## HZO (I4̄m2, no. 119)
PBEsol results
ΔEf: -3.54 eV per atom

## Ga4N3As (P3m1)
r2SCAN+rVV10 results
remark: doubtful: it includes the strain energy of another functional's geometry
ΔEf: -0.38 eV per atom

## Re2S3Se (P3m1)
PBE results
remark: doubtful: it includes the strain energy of another functional's geometry
ΔEf: -0.21 eV per atom

## RuIrCuAg (P4mm)
SevenNet-l3i5 (machine-learned potential) results
ΔEf: 0.16 eV per atom

## CuBiF₄ (R3̄m, no. 166)
SevenNet-0 (machine-learned potential) results
ΔEf: -1.79 eV per atom

## ZrGeSi4N8 (F-43m)
PET-MAD-S 1.6+D3(BJ) (machine-learned potential) results
ΔEf: -1.01 eV per atom

## NbMo₂ (Fmmm, no. 69)
MACE-MPA-0 (machine-learned potential) results
ΔEf: -0.08 eV per atom

## In₄SbAs₃ (Cmmm, no. 65)
SevenNet-l3i5 (machine-learned potential) results
ΔEf: -0.03 eV per atom

## PbHg5S2Se4 (Cm)
r2SCAN+rVV10 results
remark: doubtful: it includes the strain energy of another functional's geometry
ΔEf: -0.24 eV per atom

## Ga₆Al₂P₇As (P3m1, no. 156)
PET-OMAD-S (machine-learned potential) results
ΔEf: -0.42 eV per atom

## Gd₂PdGa₁₂ (P4/nbm, no. 125)
PBE+U results
ΔEf: -0.38 eV per atom

## VGeSi (I4mm, no. 107)
SCAN results
remark: doubtful: it includes the strain energy of another functional's geometry
ΔEf: -0.24 eV per atom

## HfNbW₂Mo₄ (P4/mmm, no. 123)
r2SCAN results
ΔEf: -0.09 eV per atom

## CoPtPdNi (Pmmm)
PBE results
remark: doubtful: it includes the strain energy of another functional's geometry
ΔEf: 0.01 eV per atom

## KInSe₂ (I4̄2d, no. 122)
LDA results
remark: doubtful: it includes the strain energy of another functional's geometry
ΔEf: -0.85 eV per atom

## SnHfS₄ (P3m1, no. 156)
optB88-vdW results
remark: doubtful: it includes the strain energy of another functional's geometry
ΔEf: -1.14 eV per atom